- Li4MnSc3S8 (R-3m): r²SCAN net magnetic moment μ 0.25 μB per atom
- Th3NbN6 (Cmc21): r²SCAN net magnetic moment μ 0.10 μB per atom